Compound & Space group & Case & Functional & Remark & Result \\
\hline
BaAgInSn2 intermetallic & I4mm & - & r²SCAN+rVV10 & - & formation energy from the elements -0.48 eV per atom \\
HfZn2Ge (hafnium zinc germanide) & P4/mmm & (111) face & RPBE & - & RPBE-calculated adsorption energy E_ads for OH -1.00 eV; adsorption energy of atomic chlorine at the GGA-RPBE level -1.47 eV; difference in adsorption energy (Cl minus OH) calculated with the RPBE functional -0.466 eV \\
CeNiGe (cerium nickel germanide) & P6_3/mmc & - & r2SCAN & - & formation energy from the elements -0.75 eV per atom \\
Pt7Ag4 intermetallic & C2/m & - & r2SCAN & - & calculated Eg 0.00 eV \\
InSn2S4 (indium tin sulfide) & P2_1/m & - & r²SCAN+rVV10 & - & formation energy from the elements -0.57 eV per atom \\
Ni3Pt4Al & I4/mmm & - & r2SCAN & - & V/N 13.3 Å³ per atom \\
TaPt12Sn3 & P4/mmm & - & r2SCAN & - & magnetic moment per atom 0.00 Bohr magnetons per atom \\
NiGa8Sn7F40 (nickel gallium tin fluoride) & P1 & - & r2SCAN & - & formation energy from the elements -2.65 eV per atom \\
Lu2AuZn & Fm-3m & - & r2SCAN & - & B0 91 GPa \\
Ag4SnSe5 (silver tin selenide) & I4/m & - & r²SCAN+rVV10 & - & formation energy of the most stable exchange antisite pair 0.14 eV \\
Cs2Zn3S4 (cesium zinc sulfide) & Ibam & - & r²SCAN+rVV10 & - & V/N 25.1 Å³ per atom \\
Y4Pt3Ga intermetallic & Pm & (001) face & r2SCAN & - & surface energy per unit area 1.19 J m⁻² \\
NaCHN4·H2O & Pmma & - & HSE06 & - & calculated Eg 6.08 eV \\
BaICl & P4/nmm & - & r²SCAN+rVV10 & - & V/N 35.1 Å³ per atom \\
CaAgAsO4 & Cmcm & - & r²SCANh & - & calculated direct band gap 3.76 eV; volumetric mass density 4.93 g/cc; energy above the convex hull of competing phases -11 meV/atom \\
(001)-oriented scheelite ZrGeO4 surface & - & - & r2SCAN & - & Ead (intact H2, r2SCAN) -0.08 eV \\
larsenite (PbZnSiO4) & - & - & r2SCAN & - & calculated Eg 3.50 eV \\
Tl2SrO4 & Pnma & - & r2SCAN & - & G 45 GPa; E 119 GPa \\
AlWO4 (aluminum tungsten oxide) & C2/m & (20-1) face & r²SCAN+U & - & ionization potential (IP) 6.08 eV \\
Zr4Ni3Rh intermetallic & Pmm2 & - & r2SCAN & - & V/N 17.0 Å³ per atom \\
RhSbS & P2_13 & - & HSE06 & - & calculated Eg 1.54 eV \\
Ta3W & Immm & interstitial P & r2SCAN & sensitive to the k-mesh & interstitial phosphorus binding energy -0.92 eV \\
Ba3Nb4O12 (barium niobium oxide) & Im-3m & - & r²SCAN+rVV10 & - & V/N 13.9 Å³ per atom \\
DyZnGa intermetallic & P6_3/mmc & - & r2SCAN & 4f moments left out & magnetic moment per atom 0.00 Bohr magnetons per atom \\